First-principles data

PbAg2AsI [P3m1, trigonal] was studied in DFT (PBE), where its lowest optical phonon at the zone centre (negative if imaginary) equals 23.14 cm⁻¹.
the cesium sodium telluride CsNaTe [P4/nmm, tetragonal] was studied in DFT (PBE), where its lowest optical phonon at the zone centre (negative if imaginary) equals 43.63 cm⁻¹, its mean electronic relative permittivity equals 4.325, its long-wavelength refractive index (mean over directions) equals 2.080 and its birefringence (extraordinary less ordinary index) equals -0.039.
the manganese copper arsenide MnCu7As4 [Amm2, orthorhombic] was studied in SevenNet-l3i5 (machine-learned potential), where its lowest optical phonon at the zone centre (negative if imaginary) equals 43.74 cm⁻¹.
Within DFT (PBE), Pb2SeTe [P-4m2, tetragonal] is found to have a lowest optical phonon at the zone centre (negative if imaginary) of 15.45 cm⁻¹.
Ge2Si [I-4m2, tetragonal] ((110) biaxial strain, ε = -2%) was studied in PET-MAD-S 1.6 (machine-learned potential), where its lowest optical phonon at the zone centre (negative if imaginary) equals 84.69 cm⁻¹.
MoWS2Te2 [P-6m2, hexagonal] (+0.75% shear, axes [11-20] and [0001]) was studied in MACE-MPA-0+D3(BJ) (machine-learned potential), where its lowest optical phonon at the zone centre (negative if imaginary) equals 16.07 cm⁻¹.
Within PBE+D3(BJ), Al4B4N4As3P [P-6m2, hexagonal] ((0001) biaxial strain, ε = +1.5%) is found to have a lowest optical phonon at the zone centre (negative if imaginary) of 46.65 cm⁻¹.
half-Heusler CoTiAs (+1.5% shear, axes [001] and [110]) was studied in PET-OMAD-S (machine-learned potential), where its lowest optical phonon at the zone centre (negative if imaginary) equals 241.7 cm⁻¹.
Within r2SCAN meta-GGA, theta-TaN is found to have a lowest optical phonon at the zone centre (negative if imaginary) of 529.9 cm⁻¹.
Within PBE+D3(BJ), WMoS3Se [P3m1] is found to have a lowest optical phonon at the zone centre (negative if imaginary) of 31.58 cm⁻¹.
BiRuO3 [R3c] was studied in SevenNet-l3i5 (machine-learned potential), where its lowest optical phonon at the zone centre (negative if imaginary) equals 80.04 cm⁻¹.
An ultrathin sheet of zirconium sulfide ZrS2 (in the unit cell of ZrSe2) was studied in DFT (PBEsol), where its lowest optical phonon at the zone centre (negative if imaginary) equals 150.0 cm⁻¹.
trigonal BaSi2 [P-3m1, trigonal] ((0001) biaxial strain, ε = -4.5%) was studied in r2SCAN meta-GGA, where its lowest optical phonon at the zone centre (negative if imaginary) equals 139.0 cm⁻¹.
ferroelectric CsH2PO4 ((001) biaxial strain, ε = -0.8%) was studied in r2SCAN meta-GGA, where its lowest optical phonon at the zone centre (negative if imaginary) equals 44.81 cm⁻¹, its mean electronic relative permittivity equals 2.327 and its long-wavelength refractive index (mean over directions) equals 1.525. Experimentally, unstrained CsH2PO4 (P21/m) has a refractive index of 1.508 (at 589 nm, least principal value, optical microscopy).
SiGe2C [P-6m2, hexagonal] was studied in DFT (PBE) (remark: doubtful: differences from other cells or methods may come from unequal k-meshes, smearings or other settings), where its lowest optical phonon at the zone centre (negative if imaginary) equals -33.25 cm⁻¹.
the indium aluminum antimonide InAlSb2 [P3m1, trigonal] ((0001) biaxial strain, ε = -0.5%) was studied in PET-OMAD-S+D3(BJ) (machine-learned potential), where its lowest optical phonon at the zone centre (negative if imaginary) equals 35.75 cm⁻¹.